In6GaNAs6 (space group Cm), neutral arsenic vacancy (site 3 of 6), 42-atom cell by r2SCAN → avg. 1NN radial relaxation around the defect (+ outward, − inward) -0.243 Å, largest displacement magnitude among host-lattice atoms 0.462 Å
La3Mn2N5 (space group Immm), (100) surface, 3.6 Å film by r2SCAN (remark: not the ground state) → magnetic moment per atom 0.80 μB per atom
Zr2Pt3Si4(110) surface (space group Cmce), 5.1 Å film by r2SCAN → mean NN distance 2.460 Å, distance between the top and bottom atomic planes of the slab 3.911 Å, minimum distance between any two atoms 2.355 Å
ordered AlAs0.4Sb0.6(010) surface (space group Cm), 6.3 Å film by PET-OMat-S (machine-learned potential) → surface formation energy 0.59 J/m²
ordered GaP0.4As0.2Sb0.4 (space group C2), carbon substituting for phosphorus (site 1 of 2), 1 in 6 by r2SCAN → cell length a 5.658 Å, b 28.98 Å, c 4.003 Å, average nearest-neighbor distance at the 4-coordinate dopant site 2.053 Å, relative variation of the volume per atom -3.239 %
RuIr3Co3 (space group P6_3/m), neutral iridium vacancy, 28-atom cell, from the pure elements by PET-OMat-S (machine-learned potential) → ΔEf 1.82 eV
Ba5Au2Ga (space group I4/mcm), neutral barium vacancy (8-fold site), 32-atom cell by r²SCAN+D4+SOC → density of states within about 0.4 eV of the Fermi energy 0.945 states/eV per atom
Sc4Rh2CoZn (space group R-3m), titanium substituting for scandium (next to 1 Co, 4 Rh, 6 Sc and 3 Zn), 1 in 16 by r²SCAN+SOC → substitution energy 0.35 eV
Li3CdTi4Al4Ga4 (space group Fmm2) by HSE06 → formation energy from the elements -0.33 eV/atom
BaY3Ru(10-10) surface (space group P6_3/mmc), 6.7 Å film by PBEsol → surface formation energy 0.62 J/m²
Rh2Al5 (space group P63/mmc), Mo substituting for Rh (12-fold site), 1 in 8 by PET-OMat-S (machine-learned potential) → substitution energy 2.13 eV
MgZnGa (space group P-6m2), indium substituting for zinc, 1 in 12 by r²SCAN+D3(BJ) → density of states within about 0.4 eV of the Fermi energy 0.259 states/eV per atom
TiAu2 (space group I4/mmm), yttrium substituting for titanium, 1 in 9 by PBEsol → density of states within about 0.4 eV of the Fermi energy 0.630 states/eV per atom, spin polarisation in the vicinity of the Fermi level 19.45 %, net μ_spin per cell 2.203 Bohr magnetons, largest on-site spin moment 0.314 Bohr magnetons
PdAgF4, (100) thin film, about 11 Å thick ({110} on the underlying tetragonal axes) by PBEsol → cell length a 3.420 Å, b 7.102 Å, mean NN distance 2.049 Å, vertical height h between the lowest and highest atoms 9.626 Å
InGa4NAs4 (space group Cm), neutral indium-on-gallium antisite (site 3 of 4), 30-atom cell by HISS → calculated maximum bandgap in the neighbourhood of the Fermi energy 0.481 eV, calculated E_LUMO − E_HOMO 0.481 eV
UWC2(001) surface (space group Pnma), 5.5 Å film by SG4 → workfunction 4.68 eV